Simulation summary

Calculations on Sᵢ in platinum (space group Fm-3m) (lowest-energy site, S coordinated by 4 Pt) with DFT-r2SCAN (remark: run without spin, though r2SCAN would give the crystal moments) yield a nearest S–Pt separation of 2.10 Å and a separation of the sulfur atom from the closest ideal S-neighboring platinum lattice site of 1.71 Å.